At the r2SCAN+rVV10 level, C14H12N2O2 (space group #14) shows a calculated band-gap energy of 2.1 eV.

At the r2SCAN+U level, Ca2MnVO6 (space group #11) shows a calculated band-gap energy of 0.9 eV.

According to r2SCAN+rVV10, Ba3InGa (space group Cmcm) has a calculated band-gap energy of 0.0 eV.

At the r2SCAN meta-GGA level, Ag15ZnIn4 (space group #123) shows a calculated band-gap energy of 0.0 eV.

According to r2SCAN+rVV10, La8GaSb5 (space group I-4) has a calculated band-gap energy of 0.0 eV.

At the HSE06 hybrid DFT level, Ca2CuTaO6 (space group #11) shows a calculated band-gap energy of 1.0 eV.

At the r2SCAN+rVV10 level, Li2PbSnCl6 (space group #146) shows a calculated band-gap energy of 3.8 eV.

According to r2SCAN+rVV10, C8H11Cl2NPtSe (space group #2) has a calculated band-gap energy of 2.7 eV.